## amorphous SiO2 with 4.1 OH per nm², reaction O-H* + SiH2(NEt2)2 → O-SiH2(NEt2)* + HNEt2 (SiH2(NEt2)2 = bis(diethylamino)silane), 1.45 nm² cell
r2SCAN+rVV10 results
remark: this method missed its lab check on barriers; one patch of a glass that a learned potential made; the reference surface relaxed to a lower form; the slab has a lower form
activation barrier (from the adsorbed state): 0.29 eV
transition-state energy (relative to the separated reactants): -0.88 eV

## amorphous Si3N4 with 4.3×10¹⁴ cm⁻² NH2 and 4.3×10¹⁴ cm⁻² NH, reaction N-H* + AlMe2(OiPr) → N-AlMe(OiPr)* + CH4 (AlMe2(OiPr) = isopropoxodimethylaluminium), supercell area of 1.16 nm²
rev-vdW-DF2//r2SCAN+rVV10 results
remark: r2SCAN+rVV10 missed its lab check on barriers; its edge-sharing tetrahedra may be unusually reactive; one patch of a glass that a learned potential made; the slab has a lower form
activation barrier (from the adsorbed state): 1.21 eV
transition-state energy (relative to the separated reactants): -0.55 eV

## Si(100)-(2×1):H with one H on each dimer atom, etch step (*Si)2(*SiH)SiH + H2O2(g) → (*Si)2SiH(OH) + *SiH(OH) (H2O2 breaking the Si-Si dimer bond), cell area 1.18 nm²
r2SCAN+rVV10 results
remark: this method missed its lab check on barriers; a higher saddle may lie on the way; a lower path may exist; other bonds change too; the etchant has already bound at the start; the saddle may be that of another motion
activation barrier (from an intermediate): 1.95 eV
transition-state energy (relative to the separated reactants): 0.63 eV

## a-Al2O3 with an OH site density of 7.2 sites/nm², reaction OH* + ethanedithiol → C2H5S2* + H2O (ethanedithiol = 1,2-ethanedithiol), supercell area of 1.11 nm²
optB88-vdW//r2SCAN+rVV10 results
remark: r2SCAN+rVV10 missed its lab check on barriers; one patch of a glass that a learned potential made; the slab has a lower form
activation barrier (from the adsorbed state): 0.58 eV
transition-state energy (relative to the separated reactants): -0.53 eV

## Si0.5Ge0.5(100)-(2×1), with one H on each dimer atom, etch step (*Si)Si(OH)3 + H2O(g) → *SiH + Si(OH)4(g) (H2O breaking the last Si-Si back bond; once the site has reacted with 2 H2O), at the Si that starts bonded to O at 1.63, O at 1.64, O at 1.65 and Si at 2.36 Å, whose 2.36 Å bond breaks, 1.22 nm² cell
RPBE//r2SCAN+rVV10 results
remark: r2SCAN+rVV10 missed its lab check on barriers; one random arrangement of the alloy
activation barrier (from the adsorbed state): 1.41 eV
transition-state energy (relative to the separated reactants): 1.25 eV